Computed values

When TiO₂ [P4₂/mnm] (rutile-type structure, uniaxial tension along [001], other stresses relaxed) is calculated with r2SCAN (remark: past the first instability in r2SCAN), the separation of the titanium–oxygen neighbours most extended by the load at 45% applied tensile strain is 2.447 angstrom.